We ran r²SCAN+U on MnAsO₄ [C2/c] (element: Mg) and found that its average Mg binding energy at interstitial sites is 4.75 eV atom⁻¹, its average open-circuit voltage (OCV) for Mg insertion is 2.37 V, its volume expansion upon Mg insertion is 12.8 %, its energy above competing phases after full Mg insertion is 61 meV atom⁻¹ and its V_avg for Mg intercalation is 2.37 V.